Compound & Space group & Theory & Calculated energy band gap [eV] \\
\hline
Y2CI2 & R-3m & HSE06+D3 & 1.04 \\
tetragonal Ga₃Li₂Mg₆NaTe₁₂ & I4̄2m & r2SCAN+rVV10 & 2.21 \\